Sc8AsP5Se2 (Immm) by PBEsol → E_f -1.62 eV atom⁻¹
ZnY2GeN4 (I-42m) by PBEsol → calculated density 5.311 g/cm^3, mean NN distance 2.009 Å, unit-cell edge length a 4.945 Å, cell length c 9.507 Å, Y-site bond length averaged over the 4 nearest neighbours 2.214 Å